We ran r²SCANh on Al11O15N (space group P1) and found that its electronic permittivity is 3.01, its lowest optical vibration at Γ is 210 cm⁻¹ and its highest vibration at Γ, with the longitudinal shift is 993 cm⁻¹.

When Zr3N2 (space group Pnma, #62) is calculated with r²SCAN, the bulk modulus is 192 GPa.

We ran r²SCAN on Fr2Rb2Se (space group R-3m, #166) and found that its logarithmic mean energy of the phonons that couple in r2SCAN is 3.0 meV and its product of λ and the phonons' mean square energy is 5 meV².

We ran anisotropic Eliashberg theory in r²SCAN on ScNb4C4H (space group I4/m, #87) (spin-orbit: if heavy) and found that its superconducting temperature by anisotropic Eliashberg theory in r2SCAN, with any correction for spin-orbit coupling is 13.7 K.

We ran r²SCAN on Au2In3Sn (space group P-4m2, #115) and found that its spin polarisation of the current, negative for the minority spin is 0.00 %, its lowest plasma frequency of any direction is 6.08 eV, its highest plasma frequency of any direction is 6.31 eV, its resistivity times mean free path is 14.1 10⁻¹⁶ Ω m², its resistivity times mean free path, along the best axis is 13.8 10⁻¹⁶ Ω m² and its resistivity times mean free path, along the worst axis is 14.6 10⁻¹⁶ Ω m².

We ran GGA-PBEsol on the (0001) surface of SrNi2Ge (space group P63/mmc, #194) (spin-unpolarized) and found that its surface energy is 1.0 J/m2.

When VO2 (vanadium dioxide) (space group P21/c, #14) is calculated with r²SCAN, the formation energy is -2.6 eV/atom. Measurements on VO2 (monoclinic, P21/c) find a formation enthalpy of -713.8 kJ/mol (298 K).

We ran DD-r²SCANH with spin-orbit coupling on Na4Zn3V3O12Cl (space group R3c, #161) and found that its computed band gap is 6.8 eV.

When Lu2Sc4SiS5 (space group Cm, #8) is calculated with r²SCAN, for the best-conducting or the mean polarisation (remark: above a zero of ε1 at 1.81 eV that is too damped to count), the energy of the lowest plasmon for the best-conducting or the mean polarisation is 18.87 eV.

When Ti3O4 (space group P21/c, #14) is calculated with r²SCAN+U, the volume is 10 Å³/atom.

We ran rev-vdW-DF2 on Y2TiS5 (space group Pbam) and found that its volume is 20 Å³/atom.

We ran r²SCAN on Nb2AlC MAX phase (space group P63/mmc, #194) and found that its phonon-limited resistivity at 300 K along the best direction is 11.89 μΩ cm.